First-principles data

| Formula | System | Functional | Result |
|---|---|---|---|
| first-order saddle point on the gas-phase protolysis pathway from SiF4 + (CH3)3CNH2 to SiF3NHC(CH3)3 + HF | singlet path | ωB97X-D3(BJ) | breaking Si–F bond length 2.16 Å; Si–F Mayer BO (bond being broken) 0.39; breaking H–N bond length 1.28 Å; H–N Mayer BO (bond being broken) 0.45; Si-N distance (forming bond) 1.79 Å; Si–N Mayer bond order (forming bond) 0.96 |
| gas-phase ligand-exchange TS for SiF4 + SiH2Cl2 → SiHF3 + SiHCl2F | singlet path | ωB97X-D3(BJ) | breaking Si–F bond length 1.80 Å; Si–F Mayer BO (bond being broken) 0.66; breaking Si–H bond length 1.64 Å; Si–H Mayer BO (bond being broken) 0.49; Si-H distance (forming bond) 1.62 Å; Si–H Mayer bond order (forming bond) 0.48 |
| first transition state in the aqueous cleavage of the Si-F bond of Si(OH)3-F by OH⁻ | no further explicit waters, etchant at 1 mol/L, associative path; at this point: Si-O forms and H transfer | B3LYP-D4/C-PCM | Si–F(leaving group) distance 1.616 Å; imaginary frequency magnitude 142 cm⁻¹; Si-O distance (forming bond) 2.616 Å; ∠(forming bond, bond to LG) 169 deg |
| the product complex of the gas-phase ligand exchange InHF2 + SiH4 → InH2F + SiH3F | singlet | ωB97X-D3(BJ) | Si–F distance (bond formed in the reaction) 1.66 Å; Si-F MBO (bond formed on reaction) 0.85 |
| gas-phase ligand-exchange TS for InF3 + SiCl4 → InClF2 + SiCl3F | singlet path | ωB97X-D3(BJ) | Si-F distance (forming bond) 2.26 Å; Si–F Mayer bond order (forming bond) 0.27 |
| gas-phase ligand-exchange TS for MoH(O)2F + SiH4 → MoH2(O)2 + SiH3F | singlet path | ωB97X-D3(BJ) | Si-F distance (forming bond) 1.84 Å; Si–F Mayer bond order (forming bond) 0.56 |
| first transition state in the aqueous cleavage of the Si-F bond of Si(SiH3)3-F (a cluster model of silicon after a halogen's etch) by water | 6 further explicit waters, in pure water, associative path; at this point: Si-O forms and H transfer | B3LYP-D4/C-PCM | Si–F(leaving group) distance 1.804 Å; imaginary frequency magnitude 292 cm⁻¹; Si-O distance (forming bond) 1.976 Å; ∠(forming bond, bond to LG) 177 deg |
| pre-reaction complex of the gas-phase ligand exchange SiH2F2 + BH3 → SiH3F + BH2F | singlet | ωB97X-D3(BJ) | length of the Si–F bond that is cleaved in the reaction 1.59 Å; Mayer bond order of the reaction's scissile Si–F bond 1.14; length of the B–H bond that is cleaved in the reaction 1.23 Å; Mayer bond order of the reaction's scissile B–H bond 0.68; Si–H distance (bond formed in the reaction) 1.92 Å; Si-H MBO (bond formed on reaction) 0.27 |
| gas-phase reaction between SiF4 and SiCl3 yielding SiF3 and SiCl3F by abstraction | - | ωB97X-D3(BJ) | r(Si–F) of the reacting bond in the first reactant 1.57 Å; Mayer bond order (MBO) of the reactive Si–F bond in the first reactant 1.20; Hirshfeld partial charge on the Si atom of the first reactant 0.69 e |
| post-reactive complex for GaF3 + Si2Cl6 → Ga(SiCl3)F2 + SiCl3F (silylation, gas phase) | singlet | ωB97X-D3(BJ) | Si–F distance (bond formed in the reaction) 1.62 Å; Si-F MBO (bond formed on reaction) 0.99 |
| reactant complex of the gas-phase ligand exchange SiF4 + Si(CH3)3(N(CH3)2) → SiF3N(CH3)2 + SiF(CH3)3 | singlet | ωB97X-D3(BJ) | length of the Si–F bond that is cleaved in the reaction 1.61 Å; Mayer bond order of the reaction's scissile Si–F bond 1.03; length of the Si–N bond that is cleaved in the reaction 1.84 Å; Mayer bond order of the reaction's scissile Si–N bond 0.81; Si–N distance (bond formed in the reaction) 2.08 Å; Si-N MBO (bond formed on reaction) 0.62 |